Calculated properties

Fm-3m HoS(100) on Fm-3m Cu(110), fit 3 by r2SCAN+rVV10 → ideal work of separation 1.76 J/m^2, shortest interatomic distance across the interface 2.52 Å, contact potential difference Φ(HoS) − Φ(Cu) -2.14 eV